Calculated properties

amorphous SiO2 surface with an OH density of 4.1 nm⁻², reaction O-[C4H12NSi]* + Ru(EtCp)(NC4H4) → O-Ru(NC4H4)* + [C4H12NSi]EtCp (Ru(EtCp)(NC4H4) = (ethylcyclopentadienyl)(pyrrolyl)ruthenium) at a full inhibitor layer of bis(dimethylamino)dimethylsilane (bound by SiMe2(NMe2)2 + H* → SiC4H12N* + C2H7N; 2.1 per nm²), 10 Pa gas pressure, 1.45 nm² cell
functional: transition-state theory on optB88-vdW//r2SCAN+rVV10
remark: not checked against measurements; a higher saddle may lie on the way; from a constrained structure, not a true saddle; one patch of a glass that a learned potential made; the slab has a lower form; with estimated vibrations
log10 of the net rate per site in s⁻¹, ignoring competing reactions (150 °C): -36.9
log10 of the net rate per site in s⁻¹, ignoring competing reactions (250 °C): -29.1
log10 of the net rate per site in s⁻¹, ignoring competing reactions (350 °C): -24.3